Computed values

SnCuY3S7 (space group P63)
functional: r2SCAN meta-GGA
formation energy: -1.7 eV per atom

CdTe, +1.6% axial strain along [110] at fixed cross-section
functional: DFT (PBEsol)
lowest optical phonon at the zone centre (negative if imaginary): 137.2 cm⁻¹

MgCaSe2 (space group R-3m)
functional: r2SCAN meta-GGA
volume: 23 Å³ per atom

Ag2InGaSeTe3 (space group P1)
functional: MACE-MPA-0 (machine-learned potential)
lowest optical phonon at the zone centre (negative if imaginary): 30.05 cm⁻¹